Simulation summary

We ran r²SCAN ΔSCF on r²SCAN+rVV10 geometries on an N atom (in a molecule with no bond to the surface; bonded to 2 C and Zr; one of 3 alike) of intact adsorbed ZrCp(NMe2)3 on amorphous SiO2 with 4.1 OH per nm² (coverage 0.69 per nm²) (remark: not checked against measurements; one small patch, and a learned potential made the glass; the surface is metastable, as it has a lower form; at best metastable, as a reacted form is lower) and found that its N 1s binding energy shift with respect to N bound to 2 C and one Zr in gas-phase CpZr(NMe2)3 is 0.53 eV, its initial-state part of the N 1s shift (relative to N bonded to 2 C and Zr in gaseous ZrCp(NMe2)3) is 1.18 eV and its final-state (screening) part of the N 1s shift (relative to N bonded to 2 C and Zr in gaseous ZrCp(NMe2)3) is -0.65 eV.
We ran r²SCAN ΔSCF on r²SCAN+rVV10 geometries on an N atom (in F4H3MoN2; bonded to 2 H and N; donating an H bond to F) of the adsorbed product of the step N-MoF5* + N2H4 → N-MoF4(NHNH2)* + HF (earlier: MoF6 binds at N-H and loses F as HF) on (0001) face of beta-Si₃N₄ bearing 6.0 NH₂ and 6.0 NH species per square nanometre (coverage 0.67 per nm²) (remark: not checked against measurements; the product may have lower forms) and found that its N 1s core-level shift (CLS) from the line of N with bonds to 2 H and to N in gas-phase N₂H₄ is -2.34 eV, its ΔBE_initial-state(N 1s) vs. N bonded to 2 H and N in N₂H₄(g) is -0.20 eV and its N 1s BE shift due to final-state effects (ref. N bound to 2 H and N in N₂H₄ vapour) is -2.14 eV.
We ran RPBE ΔSCF on r²SCAN+rVV10 geometries on an N atom (bonded to 2 C and Si, and to Ru of the surface) of intact adsorbed SiMe3(NEt2) on bare Ru(0001) (coverage 0.99 per nm²) (remark: not checked against measurements) and found that its core-level N 1s binding-energy shift (relative to N bonded to 2 C and Si in gaseous SiMe3(NEt2), after adding the adsorbate-free surface's work function) is 0.59 eV.
We ran PBEsol ΔSCF on r²SCAN geometries on the Hᵢ-C_N complex in sinoite (disilicon dinitride oxide) (charge 0, atom: N with 3 Si at 1.73 to 1.74 Å, 2.7 Å from the defect) (remark: such values missed their lab check) and found that its change in nitrogen 1s binding energy from its perfect-crystal value is 0.15 eV.
When the V_N-Mg_Ga complex in wurtzite gallium(III) nitride (space group P6₃mc, no. 186) (charge 0, atom: N with 3 Ga at 1.91 to 1.93 Å and 1 Mg at 2.00 Å, 2.0 Å from the defect) is calculated with PBEsol ΔSCF on r²SCAN geometries (remark: such values missed their lab check), the change in nitrogen 1s binding energy from its perfect-crystal value is -0.59 eV.
When an N atom (in C10H31N5Ta; bonded to 2 C and Ta; one of 4 alike) of reacted Ta(NMe2)5 (turned into C10H31N5Ta (with H from the slab, on Hf and O)) on hydroxyl-covered monoclinic HfO₂(1̄11) with OH densities of 2.3 nm⁻² (terminal) and 2.3 nm⁻² (bridging) (coverage 0.76 per nm²) is calculated with r²SCAN ΔSCF on r²SCAN+rVV10 geometries (remark: not checked against measurements; other products may be lower), the core-level N 1s binding-energy shift (relative to N bonded to 2 C and Ta in gaseous Ta(NMe2)5, the mean over its unlike such atoms) is -0.55 eV, the initial-state part of the N 1s shift (relative to N bonded to 2 C and Ta in gaseous Ta(NMe2)5, the mean over its unlike such atoms) is 0.43 eV and the final-state (screening) part of the N 1s shift (relative to N bonded to 2 C and Ta in gaseous Ta(NMe2)5, the mean over its unlike such atoms) is -0.98 eV.
We ran PBEsol ΔSCF on r²SCAN geometries on the Hᵢ-V_N complex in wurtzite aluminum nitride (charge +2, atom: N with 5 Al at 1.92 to 2.32 Å, 4.8 Å from the defect) (remark: such values missed their lab check; the H fills the vacancy) and found that its change in nitrogen 1s binding energy from its perfect-crystal value is 1.27 eV.
When an N atom (in C6H14N; bonded to 2 C, and to 2 Mo of the surface) of the adsorbed product of the step SiH3(NiPr2) → SiH3* + NiPr2* on bare Mo(110) slab (coverage 0.89 per nm²) is calculated with PBEsol ΔSCF on r²SCAN+rVV10 geometries (remark: not checked against measurements; the product may have lower forms), the chemical shift of the nitrogen 1s binding energy relative to nitrogen bound to 2 C and Si in SiH₃(NiPr₂) vapour, after adding the work function that the surface has before adsorption is -0.72 eV.